Calculated properties

Formula, Space group, Case, Method, Remark, Log10 of the solubility in I atoms per host atom (100 °C), Log10 of the solubility in I atoms per host atom (400 °C), Log10 of the solubility in I atoms per host atom (800 °C)
TaN, "P-62m, #189", "I_i, I on the N site with the host atom pushed off it, p(HI) = p(H2) = 1 bar, assuming no compound formation", r2SCAN meta-GGA, "not checked against measurements; the small cell strains the interstitial, raising its energy", -180.9, -102.8, -66.5
RhAl, "Pm-3m, #221", "I_i, at 1 bar I2, assuming no compound formation", r2SCAN+rVV10 on rescaled r2SCAN geometries, "not checked against measurements; the small cell strains the interstitial, raising its energy", -173.7, -98.3, -63.3